We ran r2SCAN+rVV10 on Hf1 S1 Te1 [R3̄m] and found that its density of states N(E) averaged over approximately EF ± 0.2 eV is 0.181 states/eV per atom.
When Fe3 Mn3 Ni2 Pt2 [P4mm] (at 3 GPa) is calculated with DFT-r2SCAN, the density of states N(E) averaged over approximately EF ± 0.2 eV is 0.620 states/eV per atom, the near-EF spin polarization is -18.90 % and the largest local magnetic moment (spin contribution) is 3.798 μB.